Calculated properties

| formula | symmetry | system | method | remark | surface energy [J/m2] |
|---|---|---|---|---|---|
| orthorhombic Mg2 O3 Zn1 | Immm | (001) surface, film thickness 18.1 Å | rigid-ion Morse (force field) | - | 1.99 |
| tetragonal Cd1 K1 Sb1 | P4/nmm | (100) surface, film thickness 4.8 Å | MACE-MPA-0 (machine-learned potential) | - | 0.35 |
| trigonal Ag1 Cl2 Cu1 | P3m1 | (11-20) surface, film thickness 5.9 Å | GGA-PBE | - | -0.01 |
| hexagonal Co1 Cu1 | P-6m2 | (11-20) surface, film thickness 4.9 Å | GGA-PBE | doubtful: it includes the strain energy of another functional's geometry | 2.38 |
| face-centered cubic ruthenium metal | - | (001) surface, film thickness 15.1 Å | GGA-PBEsol | - | 3.48 |
| B2 RuTi | Pm-3m | (110) surface, 8.7 Å film | SevenNet-0 (machine-learned potential) | - | 1.58 |
| 211 MAX phase vanadium aluminium carbide | - | (10-10) surface, film thickness 12.6 Å | MACE-MPA-0 (machine-learned potential) | - | 2.99 |
| fluorite-type CoSi2 | Fm-3m | (111) surface, 9.2 Å film | GGA-PBE | doubtful: it includes the strain energy of another functional's geometry | 1.49 |
| TiCo | Pm-3m | (110) surface, 12.5 Å film | LDA | doubtful: it includes the strain energy of another functional's geometry | 2.26 |
| Hf6Al2CN | C2/m | (110) surface, 9.5 Å film | revPBE | doubtful: it includes the strain energy of another functional's geometry | 2.30 |
| trigonal Pt1 Se1 Te1 | P3m1 | (11-20) surface, film thickness 9.8 Å | GGA-PBE | - | 0.75 |
| tetragonal LaVO4 | I41/amd | (110) surface, 10.5 Å film | PET-OMat-S (machine-learned potential) | - | 0.61 |